Formula & Space group & Functional & Lattice vibrational free energy at 50 K [meV/atom] & Lattice vibrational free energy at 100 K [meV/atom] & Lattice vibrational free energy at 200 K [meV/atom] & Lattice vibrational free energy at 298 K [meV/atom] & Lattice vibrational free energy at 600 K [meV/atom] & Lattice vibrational free energy at 1000 K [meV/atom] \\
\hline
monoclinic CsHSeO$_4$ & P2$_1$/c & r²SCAN & 96 & 92 & 75 & 51 & -54 & -243 \\
vacancy-ordered double perovskite Rb$_2$ZrCl$_6$ & Fm$\bar{3}$m & r2SCAN+rVV10 & 24 & 17 & -10 & -48 & -208 & -480 \\